compound; space group; system; functional; remark; result
free-standing TiO2(100) thin film (rutile, P42/mnm, 6 cation layers); -; (2×2) surface cell of 54 Å², 5 H2O adsorbed per side; r2SCAN+rVV10; "not checked against measurements; these methods wrongly put other TiO2 phases below rutile"; energy above the bulk rutile polymorph (P42/mnm) plus free H2O at 0 K -132.1 meV per cation
MoOBr2 adsorbed on Si-terminated tetragonal MoSi2(112); -; -; rev-vdW-DF2; "this method missed its lab check on binding energies; some starts fell apart, so it may be short-lived"; "ΔG_ads (harmonic approximation, 200 °C, 10 Pa) -2.76 eV; ΔG_ads (harmonic approximation, 300 °C, 10 Pa) -2.45 eV; ΔG_ads (harmonic approximation, 400 °C, 10 Pa) -2.15 eV"
IrH(PF3)* → Ir(PF3)* + H* step on the Si-terminated IrSi(011) slab (axes b < a < c); -; -; harmonic transition-state theory on rev-vdW-DF2; this method missed its lab check on barriers; "log10 k_fwd (s⁻¹) at 200 °C 4.3; log10 k_fwd (s⁻¹) at 300 °C 5.8; log10 k_fwd (s⁻¹) at 400 °C 6.9; log10(k_rev/s⁻¹) at 300 °C, per site at unit coverages 8.9"
amorphous Al2O3 with 7.2 OH sites per square nanometer on which Ru(dmbd)(CO)3 has released CO to leave adsorbed Ru(dmbd)(CO)2; -; H2 adsorbed, A = 1.11 nm² per cell; transition-state theory on r2SCAN+rVV10; "not checked against measurements; one patch of a glass that a learned potential made; the slab has a lower form"; "Arrhenius activation energy for molecular desorption (250 °C) 0.01 eV; log₁₀ of the Arrhenius prefactor for desorption of the intact molecule, in s⁻¹, at 250 °C 12.5; log10 k_des (k_des in s⁻¹) for desorption of the intact molecule at 150 °C 12.4; log10 k_des (k_des in s⁻¹) for desorption of the intact molecule at 250 °C 12.4; log10 k_des (k_des in s⁻¹) for desorption of the intact molecule at 350 °C 12.4; log10 k_des (k_des in s⁻¹) for desorption of the intact molecule at 450 °C 12.4"
w-GaN:Gd with Gd at 33.3% of cation sites; -; stress-free, single Ga32Gd16N48 special quasirandom structure, lowest-barrier path found without constraints for polarization reversal in 48 formula units; HSE06 on r2SCAN+rVV10 geometries; not checked against measurements; barrier height for polarization switching 39.2 meV per formula unit
gas-phase ligand exchange IrCp(CO)2 + AlH3 → IrH(CO)2 + AlH2Cp; -; -; transition-state theory with Eckart tunneling on PBE0-D3(BJ)//ωB97X-D3(BJ); "not checked against measurements; in ωB97M-V at 300 °C it's limited by the products' separation, so only an upper bound; one step's saddle wasn't found in DFT"; "log₁₀[k∞(100 °C)/(cm³ molec⁻¹ s⁻¹)] -22.5; log₁₀[k∞(200 °C)/(cm³ molec⁻¹ s⁻¹)] -19.2; log₁₀[k∞(300 °C)/(cm³ molec⁻¹ s⁻¹)] -17.2; log₁₀[k∞(400 °C)/(cm³ molec⁻¹ s⁻¹)] -16.3"
4H-silicon carbide; -; interstitial O complexed with P replacing C, 4H polytype, charge -1, Cs symmetry, atom: the defect's O, with 3 Si as neighbours; r²SCAN; the structure may be metastable in r2SCAN; "highest local vibrational mode (LVM) frequency with only this atom allowed to move 822 cm⁻¹; second-highest vibrational wavenumber from the single-atom partial Hessian (all other atoms frozen) 735 cm⁻¹; lowest vibrational wavenumber from the single-atom partial Hessian (all other atoms frozen) 528 cm⁻¹"
the gas-phase dissociation C2HF3 → CHF=CF + F; -; parent molecule: trifluoroethylene; CCSD(T)//ωB97X-D3(BJ); not checked against measurements; bond dissociation energy (BDE) at 0 K 5.45 eV
gas-phase dissociative ionization e⁻ + SnMe(OMe)2 → SnMe(OMe) + OCH3⁺ (rearranged) + 2 e⁻; -; -; ωB97M-V//ωB97X-D3(BJ); not checked against measurements; thermochemical threshold at 0 K 8.94 eV
individual Co adatom at the Rh(111) B-step with triangular microfacets; -; -; transition-state theory on RPBE with PBEsol's prefactor; "the same calculation in r2SCAN+rVV10 missed its lab check on barriers; the prefactor is assumed, and may be tenfold off"; "step-down rate per path via exchange with a step-edge atom at 25 °C 3.7e+06 s⁻¹; step-down rate per path via exchange with a step-edge atom at 100 °C 5.7e+07 s⁻¹; step-down rate per path via exchange with a step-edge atom at 250 °C 1.3e+09 s⁻¹; step-down rate per path via exchange with a step-edge atom at 400 °C 7.3e+09 s⁻¹"
α-SnO; P4/nmm; Si on O's site; DD-RSH-CAM; "an unsure finite-size correction; a charge may not be stable; the host's gap may be too wide; this method missed its lab check"; "charge-state transition level (0/-2) referenced to the VBM 0.30 eV; charge-state transition level (0/-2) under the CBM 0.20 eV"
underdense amorphous InGaZnO4 of density 5.53 g/cm³; -; "O atom (neighbours Zn at 1.88 Å (which has 3 O), Ga at 1.89 Å (4 O), Zn at 2.07 Å (4 O), Zn at 2.09 Å (4 O); 2.21 Å from the defect) at an O vacancy (charge +2; the missing O was bonded to 2 Ga and 3 Zn; nearest metals Zn at 2.1 Å, Ga at 2.2 Å, Zn at 2.4 Å, Zn at 2.4 Å and Ga at 2.8 Å)"; r2SCAN with a full core hole; "such values missed their lab check; a learned potential made the glass; includes a lasting rearrangement of the glass"; "O K-edge absorption onset shift relative to the same atom without the defect 0.05 eV; change in oxygen K-edge X-ray absorption centroid energy from that of the same atom without the defect -0.27 eV"
beta-silicon nitride; -; Re replacing Si, spin-polarized, total moment 1 μB at charge state +2 and 2 μB at charge state +1; DD-r2SCAN; such values missed their lab check; photoluminescence linewidth at 0 K for recombination of a conduction-band electron with the defect in charge state +2 0.52 eV
unsupported 2-cation-layer (111) slab cleaved from ferroelectric o-ZrO2 (Pca21); -; polarized along c, with F⁻ adsorbates on the positive surface and fluorine substituted for oxygen on the negative, each at a coverage of 1 per 46 Å²; r2SCAN+rVV10; not checked against measurements; interlayer relaxation between cation layers 1 and 2 relative to the bulk (numbered from the positive polar surface) -0.2 %
layered hexagonal (held flat) AlN with Ca on 8.33% of the cation sites and Ge on 8.33% of the cation sites; -; stress-free, one quasi-random Al40Ca4Ge4N48 cell; r2SCAN+rVV10; -; "unit-cell volume per cation site 20.54 Å3; lattice constant ratio (c/a) 1.260"
pair of neutral Te and Pb atoms in vacuum; -; lowest electronic state found, relative to the separated-atom limit; scalar-relativistic LDA; not checked against measurements; "energy relative to the separated atoms at R = 0.9 Å 581.3 eV; energy relative to the separated atoms at R = 1 Å 367.6 eV; energy relative to the separated atoms at R = 1.1 Å 234.0 eV"